{"formula": "GeH4", "sg": "I-43m", "xc": "rev-vdW-DF2", "remark": "doubtful: two programs disagree under rev-vdW-DF2", "conduction-band effective mass [m_0]": 1.29}
{"formula": "C2N2Te3", "sg": "Pnma", "xc": "DFT-HSE06", "conduction-band effective mass [m_0]": 0.63}
{"formula": "Sn2GeSiO8", "sg": "I-4", "case": "on the lattice of Ti2GeSiO8", "xc": "DFT-PBEsol", "conduction-band effective mass [m_0]": 0.27}
{"formula": "C3H20N4S10", "sg": "Fmm2", "xc": "r2SCAN+rVV10", "conduction-band effective mass [m_0]": 0.99}